Calculated properties

α-cristobalite SiO2(101) with 4.9 single silanols per nm², surface O atom (bonded to Si, and to Sn of the adsorbate; 0.4 Å below the adsorbate-free surface's top heavy atom) beside the adsorbed product of the step O-Sn(NMe2)3* + NH3 → O-Sn(NH2)(NMe2)2* + HNMe2 (earlier: Sn(NMe2)4 binds at O-H and loses NMe2 as HNMe2), coverage 0.61 per nm² | r2SCAN+rVV10 (remark: the product may have lower forms) | bond length O-Si 1.59 Å | bond length O-Sn (to the adsorbate) 1.96 Å
amorphous InGaZnO4 (cooled at 270 K/ps), In atom (bonded to 4 O; to 5 O without the defect; 3.97 Å from the defect) at an O vacancy holding two H (charge +2; as one H on metal and a hydroxyl; the missing O was bonded to 2 Ga and 1 Zn; nearest metals Ga at 1.8 Å, Zn at 1.9 Å, Ga at 2.4 Å, In at 2.8 Å and Zn at 3.6 Å) | HSE06 on r2SCAN geometries (remark: such values missed their lab check, which had only other elements; a learned potential made the glass; includes a lasting rearrangement of the glass) | quadrupole coupling C_Q of ¹¹⁵In -291 MHz
wurtzite zinc oxide, pair made of In replacing Zn and a Zn vacancy, charge 0, spin 1/2, about C1 symmetry | PBEsol on HSE06 geometries | net spin on all the In atoms 0.00 electrons | net spin on all the O atoms 0.87 electrons | net spin on all the Zn atoms 0.13 electrons
MoSe2 (2H polytype, P63/mmc) containing 3.2×10²⁰ As atoms per cm³ on 1% of its Se lattice sites, bulk layered crystal, periodic array of neutral dopants, at the undoped r2SCAN+rVV10 lattice, no spin-orbit coupling | TASK on r2SCAN+rVV10 geometries (remark: not checked against measurements) | dopant scattering potential for holes (rms matrix element times cell volume, between states 0.44 Å⁻¹ apart and 0.25 eV from the band edge) 140 eV Å³
Al adatom on Al-terminated θ-CuAl2(110), top atoms shifted to the lowest form found in the cut's own cell | RPBE + transition-state theory with r2SCAN vibrations (remark: the same calculation in r2SCAN missed its lab check on pure metals' adatoms) | log10 of the defect's own diffusion coefficient in cm²/s at 300 °C (along [1-11]) -7.4 | log10 of the surface mass-transport diffusivity δD in cm³/s at 100 °C (along [1-11], stoichiometric crystal) -21.4 | log10 of the surface mass-transport diffusivity δD in cm³/s at 300 °C (along [1-11], stoichiometric crystal) -17.8 | log10 of the surface mass-transport diffusivity δD in cm³/s at 400 °C (along [1-11], stoichiometric crystal) -16.8
interfacial Mg in the Rh(111)/Ti-TiN(111) coincidence interface (Ti-terminated TiN), one solute atom per 1.00 nm², matched at 16:13 surface cells, rotated by 13.9°, TiN strained by -0.4% and -0.4% | r²SCAN (remark: not checked against measurements; an idealized interface, with no sites tried inside the TiN; the conductor would break within itself first) | free-surface segregation energy from a substitutional site in bulk Rh (negative if bound) (solute on the Rh fracture surface) -0.75 eV
gas-phase oxidative addition Rh(C2H4)Cp + CH4 → RhH(C2H4)(CH3)Cp | transition-state theory with Eckart tunneling on ωB97M-V//ωB97X-D3(BJ) (remark: this method missed its lab check on rates; may be far slower at low pressure) | log10 of the rate constant in cm³ molecule⁻¹ s⁻¹ (100 °C, high-pressure limit) -13.9 | log10 of the rate constant in cm³ molecule⁻¹ s⁻¹ (200 °C, high-pressure limit) -13.7 | log10 of the rate constant in cm³ molecule⁻¹ s⁻¹ (300 °C, high-pressure limit) -13.5 | log10 of the rate constant in cm³ molecule⁻¹ s⁻¹ (400 °C, high-pressure limit) -13.4
cubic germanium in No. 227, Te_Ge at the ESF on the (111) plane, charge 0 | PBEsol on r2SCAN geometries (remark: not checked against measurements; the reference site may not be converged; a lower structure may be missing) | segregation energy (on the site nearest the fault plane, negative if bound) -0.172 eV | segregation energy (on the lowest site near the fault, negative if bound) -0.170 eV
the gas-phase reaction Zr(NEtMe)(OMe)3 → Zr(OMe)3 + NEtMe | CCSD(T)//PBE0-D3(BJ) (remark: not checked against measurements) | bond dissociation enthalpy at 298 K 360.2 kJ/mol
(100) HfF4, reaction Hf(CH3)2* + F* + CH4(g) → Hf(CH3)3* + HF(g) at a top Hf atom (originally bonded to 6 F), 1.52 nm² cell | rev-vdW-DF2//r2SCAN+rVV10 (remark: not checked against measurements) | reaction energy of the ligand's uptake 3.07 eV
Cl atom loss from gaseous NCl2Br to form NClBr | r2SCAN-D4//ωB97X-D3(BJ) (remark: not checked against measurements) | bond dissociation energy at 0 K 1.36 eV
AlN(10-10) slab whose top Al atoms each carry one NH2 and whose top N atoms each carry one H, reaction N-H* + GaMe3 → N-GaMe2* + CH4 (first ligand exchange), 0.93 nm² cell | RPBE//r2SCAN+rVV10 (remark: r2SCAN+rVV10 missed its lab check on barriers) | activation barrier (from the adsorbed state) 1.24 eV | transition-state energy (relative to the separated reactants) 1.47 eV | reverse barrier (from the adsorbed products) 1.43 eV
β-silicon nitride, Sb replacing N, on the N site with 3 Si neighbours at a mean 1.74 Å, net spin 0 μB at charge -2 and 1 μB at charge -3 | r²SCAN (remark: it has rearranged away from the named sites; one charge is never the lowest (negative U); such values missed their lab check) | relaxation energy (charge -2, from the geometry of charge -3) 1.06 eV | Huang Rhys factor (charge -2, from the geometry of charge -3) 37 | effective phonon energy (charge -2, along the -2/-3 configuration coordinate) 24 meV | relaxation energy (charge -3, from the geometry of charge -2) 0.81 eV | Huang Rhys factor (charge -3, from the geometry of charge -2) 28 | effective phonon energy (charge -3, along the -2/-3 configuration coordinate) 23 meV
second transition state in the aqueous cleavage of the Si-C bond of Si(OH)3-CH2SiH3 (a cluster model of SiC or SiCO) by water (helped by ethylenediamine), 3 further explicit waters, etchant at 1 mol/L, associative path; at this point: Si-C breaks and H transfer | ωB97M-V/SMD//B3LYP-D4 | Si-C Wiberg bond order (bond to the leaving group) 0.17 | intrinsic atomic orbital charge on the central Si 1.88 e | intrinsic atomic orbital charge on the leaving C -1.25 e
gaseous Te(CF3)2, name: bis(trifluoromethyl)tellurium | binary-encounter-Bethe (BEB) theory on Hartree-Fock orbitals with an ωB97M-V threshold (remark: not checked against measurements) | total electron-impact ionization cross section at 10 eV 0.0738 Å² | total electron-impact ionization cross section at 12 eV 0.508 Å² | total electron-impact ionization cross section at 15 eV 1.27 Å² | total electron-impact ionization cross section at 20 eV 2.59 Å² | total electron-impact ionization cross section at 30 eV 5.98 Å² | total electron-impact ionization cross section at 50 eV 9.82 Å²
single Rh atom adsorbed on Rh(111) with 15.9 preadsorbed Si atoms per nm², 1.01 nm² cell | r2SCAN+rVV10//rev-vdW-DF2 (remark: the same calculation in rev-vdW-DF2 missed its lab check on clean surfaces; the slab's lower magnetic state isn't used) | formation energy (against Rh(s)) -0.60 eV | change in adsorption energy from the clean surface (positive if weaker) -2.21 eV
(001) SnF4, reaction SnI* + 3 F* → Sn vacancy + SnF3I(g) at a top Sn atom (originally bonded to 6 F), 1.65 nm² cell | ωB97M-V//r2SCAN+rVV10 (remark: not checked against measurements) | desorption energy of the etch product 4.25 eV
perovskite-type SrTiO3 in which barium replaces 3 of the strontium atoms in 4 formula units, lowest arrangement found, (001) film clamped to the lattice of LaNiO3, space group P4mm, pseudocubic axes a ≤ b | LDA (remark: not checked against measurements; for one orientation of the dopants; the cell is polar, so this may be a frozen ferroelectric's response; omits the quantum motion that keeps real SrTiO3 non-polar; includes local shifts around the defects) | ionic polarization from formal charges 42.5 μC/cm²
reaction Ni(CH2CHCH)(Cp)* → Ni(Cp)* + CH2CHCH* on Si-terminated NiSi2(111) | r2SCAN+rVV10//rev-vdW-DF2 (remark: this method puts whole depositions too far uphill) | reaction energy (each species adsorbed separately) -0.61 eV
hydroxylated tetragonal SrTiO3(001), SrO-ended, with 3.3 OH that bridge two Sr and 3.3 lattice OH per nm², surface Sr atom (bonded to 8 O; 1.6 Å below the surface's top heavy atom; one of 8 alike) | r2SCAN on r2SCAN+rVV10 geometries (remark: the real surface's full reconstruction is left out; the surface is metastable, as it has a lower form) | Bader charge of Sr (ground state) 1.63 e | Bader charge of Sr (with the core hole, counting its charge) 2.25 e
Ir deposition reaction IrH(PF3)4 (g) + 1/4 CH3CH2I (g) → Ir (s) + 4 PF3 (g) + 1/2 CH4 (g) + 1/4 HI (g) | CCSD(T) with measured sublimation enthalpies | reaction enthalpy at 298 K 2.28 eV
Ti2CdC MAX phase, r2SCAN structure | r2SCAN + Boltzmann transport with a constant relaxation time (remark: this method missed its lab check on Hall coefficients for a constant mean free path; a component's sign depends on the scattering that is assumed; so anisotropic that a polycrystal's value can lie far from the mean) | ordinary weak-field Hall coefficient at 295 K (negative if electron-like) (field along a) 6.53 ×10⁻¹⁰ m³/C | ordinary weak-field Hall coefficient at 295 K (negative if electron-like) (field along c) -0.282 ×10⁻¹⁰ m³/C | ordinary weak-field Hall coefficient at 295 K (negative if electron-like) (averaged over directions) 4.26 ×10⁻¹⁰ m³/C
Cl substituting for Ni at the coincidence interface of Si-terminated NiSi2(111) with Ti-terminated TiN(111), one solute atom per 0.88 nm², matched at 7:12 surface cells, rotated by 10.9°, TiN strained by -2.8% and -2.8% | RPBE (remark: the same calculation in r2SCAN missed its lab check; an idealized interface, with no sites tried inside the TiN; the conductor would break within itself first) | Rice-Wang change in the work of separation per solute atom (negative if embrittling) (solute on the TiN fracture surface) -3.69 eV
tetragonal (P42/nmc) HfO2 with La on 3.12% of the cation sites, Sc on 3.12% of the cation sites and compensating vacancies on 1.56% of the O sites, stress-free, one quasi-random Hf30LaScO63 cell | LDA (remark: the same calculation in r2SCAN+rVV10 missed its lab check; the tetragonal cell is distorted, and is tetragonal only on average) | energy relative to the polar Pca21 phase 24.5 meV per formula unit